First-principles data

[r²SCAN+rVV10] a Si dangling bond (backed by two Ge and one O) near the interface of HfO2/SiO2 on Si0.75Ge0.25(001) strained to Si, 0.4 Å into the Si0.75Ge0.25 from interface 4, the lower (001) face of Si0.75Ge0.25 against SiO2, total charge 0, reaction: Si• + H2O → Si-OH + H (remark: one path at one site in one model; the released atom ends up bonded, not free; not checked against measurements): energy of the initial state relative to the neutral dangling bond alone and H2O in the gas = -1.59 eV, energy of the transition state relative to the neutral dangling bond alone and H2O in the gas = 0.19 eV